First-principles data

PBEsol predicts that the neutral cesium self-interstitial in Cs$_{2}$SnCl$_{4}$Br$_{2}$ [I4/mmm] (36-atom cell) (remark: doubtful) has a total magnetic moment per cell of 0.406 μ_B and a maximum local spin moment of 0.043 μ_B.

r²SCAN predicts that a neutral Mg vacancy in MgCd3S2Se2 [R3m] (32-atom cell) (remark: doubtful: the moment doesn't fit the electron count, so bands are partly filled on this k-mesh) has a total magnetic moment per cell of 1.556 μ_B and a maximum local spin moment of 0.326 μ_B.

r²SCAN gives a neutral oxygen vacancy (site 2 of 2) in perovskite ScVO$_{3}$ (40-atom cell) a total magnetic moment per cell of 16 μ_B and a maximum local spin moment of 1.602 μ_B.

AM05 predicts that a neutral Br vacancy (site 3 of 3) in Sr4BiBr5 [C2/m] (30-atom cell) (remark: doubtful: a missing or small moment may come from starting with too little spin, or none) has a total magnetic moment per cell of 0.000 μ_B and a maximum local spin moment of 0.000 μ_B.

rev-vdW-DF2 gives a silver-on-germanium substitution in GeHfO$_{3}$ [R3m] (1 in 7) a total magnetic moment per cell of 0.998 μ_B and a maximum local spin moment of 0.087 μ_B.

optPBE-vdW gives an iridium-on-tin substitution in rock-salt tin monotelluride [Fm-3m] (1 in 16) (remark: doubtful) a total magnetic moment per cell of 1.002 μ_B and a maximum local spin moment of 0.285 μ_B.

PBEsol predicts that a neutral hafnium vacancy in barium hafnium telluride (Ba$_{2}$HfTe$_{4}$) [P2$_{1}$/m] (28-atom cell) (remark: doubtful) has a total magnetic moment per cell of 0.214 μ_B and a maximum local spin moment of 0.088 μ_B.

HSE12s predicts that a germanium-on-phosphorus substitution (site 2 of 5) in InAl$_{5}$P$_{5}$Sb [Cm] (1 in 15) (remark: doubtful) has a total magnetic moment per cell of 0.000 μ_B and a maximum local spin moment of 0.000 μ_B.